formula; system; method; remark; result
H-terminated Si(100)-(2×1) (one H per dimer atom); "Cl atom (bonded to Zr; one of 4 alike) of intact adsorbed ZrCl4, coverage 0.85 per nm²"; HSE06 ΔSCF on r2SCAN+rVV10 geometries; not checked against measurements; Cl 2p3/2 core-electron binding energy shift (ΔCEBE) relative to Cl bound to Zr in an isolated ZrCl₄ molecule -1.76 eV
clean (111) surface of copper; "Cl atom (in ClH2Si; bonded to Si) of the adsorbed product of the step SiH2Cl2 → SiH2Cl* + Cl*, coverage 1.14 per nm²"; RPBE ΔSCF on r2SCAN+rVV10 geometries; "not checked against measurements; the product may have lower forms"; Cl 2p3/2 CLS vs. Si-bonded Cl in gas-phase SiH₂Cl₂ (WF of the adsorbate-free surface added) -2.89 eV